Simulation summary

Ba2InO4 [I4/mmm, tetragonal]; DFT (r2SCAN); g(E_F) 0.36 per eV per atom
TlUSbO6 [Imma, orthorhombic]; hybrid DFT (HSE06); calculated direct gap E_g^dir 3.41 eV; calculated band gap with SOC 3.22 eV; calculated smallest same-k valence-to-conduction gap with SOC 3.22 eV
C8H8Br2 [P21/c, monoclinic]; r2SCAN + spin-orbit coupling; spin splitting ΔE_VB 0.00 meV; valence-band spin-splitting constant 0.00 eV Å; spin splitting Δ_CB 0.00 meV; conduction band spin splitting parameter α_c 0.00 eV Å
Li3MoBr8 [P2, monoclinic]; hybrid DFT (HSE06); calculated energy band gap 0.0 eV
TiMn6Si6 [P6/mmm, hexagonal]; DFT (r2SCAN); V/N 13 Å^3/atom
HfNiIrPt [Pmmm]; DFT (r2SCAN); ratio of absorption cross-section to particle volume for a small sphere suspended in water at wavelengths of 400 to 700 nm 7.3 μm²/μm³; ratio of absorption cross-section to particle volume for a small sphere suspended in water at wavelengths of 700 to 1350 nm 3.5 μm²/μm³
YRhGa [Pnma, orthorhombic]; DFT (r2SCAN); occupation n_4d per Y atom 2.0; normalized first moment of the occupied Y 4d projected density of states about E_F -2.36 eV; occupation n_4d per Rh atom 8.4; normalized first moment of the occupied Rh 4d projected density of states about E_F -2.48 eV; occupation n_4s per Ga atom 1.2; normalized first moment of the occupied Ga 4s projected density of states about E_F -6.84 eV
TlFe2I8 [C2/m]; r2SCAN+U+rVV10; principal EFG component V_zz at the Tl site 3.06 ×10²¹ V/m²; electric field gradient asymmetry η at the thallium nucleus 0.67; principal EFG component V_zz at the Fe site -2.62 ×10²¹ V/m²; electric field gradient asymmetry η at the iron nucleus 0.32